r²SCAN+rVV10 gives the reaction Sr-O + HCl → Sr-Cl + H-O of one molecule with one Sr-O bond in glassy SrTiO3 (at one 2.59 Å bond picked as typical, with the attacked Sr bonded to 7 O, and the leaving O to 1 Ti and 3 Sr at angles of 89°, 97° and 110° to the bond, before the molecule comes) (remark: a learned potential made the glass) a Bader charge of the attacked Sr of 1.63 e and a Bader charge of the leaving O of -1.30 e.